{"compound": "In6P3As2Sb", "space_group": "P1", "system": "Te substituting for As, 1 in 6", "method": "SevenNet-l3i5+D3(BJ) (machine-learned potential)", "ΔE_sub [eV]": 0.10}
{"compound": "(010)-oriented InGa4PAs4 surface", "space_group": "Imm2, No. 44", "system": "film 6.0 angstroms in thickness", "method": "mTASK", "E_vac − E_CBM [eV]": 4.20}
{"compound": "Ti2SiAsTe2", "system": "atomically thin sheet", "method": "r²SCAN+rVV10", "density of states within about 0.4 eV of the Fermi energy [states/eV per atom]": 0.328}
{"compound": "V4HfTiO10", "space_group": "Amm2", "system": "S substituting for O (next to 1 Hf and 2 V), 1 in 30", "method": "r2SCAN", "ΔE_sub [eV]": 3.83}
{"compound": "CdHgZn2S4", "space_group": "P-42m, No. 111", "system": "neutral cadmium vacancy (V_Cd), 32-atom simulation cell", "method": "r2SCAN", "average displacement of first-nearest-neighbor atoms away from the defect site [angstrom]": -0.134, "maximum host-atom displacement [angstrom]": 0.280}
{"compound": "Cu2HgSnTe4", "space_group": "I-42m", "system": "Fe substituting for Cu, 1 in 8", "method": "BLYP", "remark": "doubtful: the moment doesn't fit the electron count, so bands are partly filled on this k-mesh", "total spin magnetic moment of the cell [Bohr magnetons]": 3.37, "maximum site-projected spin moment [Bohr magnetons]": 3.094}
{"compound": "Ca3Sn", "space_group": "P63/m", "system": "(10-10) surface, 12.4 Å film", "method": "r2SCAN", "mean nearest-neighbour (NN) spacing [angstrom]": 3.309, "vertical distance between the film's topmost and bottommost nuclei [angstrom]": 12.07, "shortest interatomic distance [angstrom]": 3.233}
{"compound": "HfCo4Ge6", "space_group": "I-42m, No. 121", "system": "antimony-on-germanium substitution (Sb_Ge) (site 1 of 2), 1 in every 18 substituted", "method": "HSE06", "ΔE_sub [eV]": 0.90}
{"compound": "GeSeTe", "space_group": "C2", "system": "neutral Ge vacancy, 36-atom cell, from the pure elements", "method": "PBEsol", "ΔE_f [eV]": 1.23}
{"compound": "AuInSn2", "space_group": "R3m, No. 160", "method": "PBEsol", "lowest ω_opt(Γ) (< 0 if imaginary) [cm-1]": 71.93}
{"compound": "Hf3B2Bi", "space_group": "P63/mmc", "system": "neutral Hf interstitial, 36-atom cell", "method": "HSEsol", "density of states within about 0.4 eV of the Fermi energy [states/eV per atom]": 0.333}
{"compound": "Rb2PdH2", "space_group": "I4/mmm", "system": "(001) surface, 6.3 Å film", "method": "HISS", "remark": "doubtful: it includes the strain energy of another functional's geometry", "surface energy σ [J/m2]": 0.10}
{"compound": "(11-20)-oriented BaCaAg2Zn2 surface", "space_group": "P-3m1, No. 164", "system": "film 4.7 angstroms in thickness", "method": "r2SCAN", "mean nearest-neighbour (NN) spacing [angstrom]": 2.820, "vertical distance between the film's topmost and bottommost nuclei [angstrom]": 2.588, "shortest interatomic distance [angstrom]": 2.597}
{"compound": "Ti4AlCN2", "space_group": "P6_3/mmc, No. 194", "system": "phosphorus-on-nitrogen substitution (P_N), 8.33% P-doped", "method": "HISS", "density of states within about 0.4 eV of the Fermi energy [states/eV per atom]": 0.274}
{"compound": "Zr2NiAl8", "space_group": "P4/mmm", "system": "neutral Al vacancy (site 3 of 3), 44-atom cell, from the pure elements", "method": "r2SCAN", "remark": "doubtful", "ΔE_f [eV]": 1.44}
{"compound": "HfTa5C6", "space_group": "P4/mmm, No. 123", "method": "HSE06", "density of states within about 0.4 eV of the Fermi energy [states/eV per atom]": 0.242}
{"compound": "BaPd4SnP2", "space_group": "P4/mmm, No. 123", "system": "neutral phosphorus antisite on the tin site (P_Sn), supercell size: 32 atoms, reference: pure elements", "method": "r²SCAN+SOC", "remark": "doubtful: it includes the strain energy of another functional's geometry", "ΔE_f [eV]": 0.47}
{"compound": "(110)-oriented CrPd3Au surface", "space_group": "C2/c, No. 15", "system": "film 8.6 angstroms in thickness", "method": "r²SCAN+rVV10", "remark": "not the ground state", "density of states within about 0.2 eV of the Fermi energy [states/eV per atom]": 0.857, "electron spin polarization in an energy window around E_F [%]": 60.46, "maximum site-projected spin moment [Bohr magnetons]": 3.743}
{"compound": "ZrTeS4", "system": "atomically thin sheet", "method": "HSE06", "calculated largest energy gap near the Fermi level [eV]": 1.783, "calculated energy separation between the highest filled and lowest empty states [eV]": 1.783}
{"compound": "(010)-oriented CuSbSe surface", "space_group": "Pnma, No. 62", "system": "film 8.2 angstroms in thickness", "method": "PBEsol", "E_vac − E_F [eV]": 4.82}
{"compound": "Ba2MgCu3As4", "space_group": "P-4m2, No. 115", "system": "neutral arsenic antisite on the copper site (As_Cu) (4-fold site), 30-atom simulation cell", "method": "PBEsol", "density of states within about 0.4 eV of the Fermi energy [states/eV per atom]": 0.240}
{"compound": "MnCo2Ni", "space_group": "P4/mmm", "method": "BEEF-vdW", "calculated VBM–CBM gap [eV]": 0.00}
{"compound": "ScZrRuGa", "space_group": "P4mm, No. 99", "method": "PET-OMAD-S (machine-learned potential)", "bulk modulus B_0 [GPa]": 120}
{"compound": "(100)-oriented orthorhombic VIr surface", "system": "film 8.6 angstroms in thickness", "method": "r²SCAN+SOC", "E_vac − E_F [eV]": 4.63}